Simulation summary

1. V₅Ga₄ (I4/mmm, #139): DFT-PBEsol density of electronic states g(E) within roughly 0.2 eV on either side of the Fermi level 0.534 states/eV per atom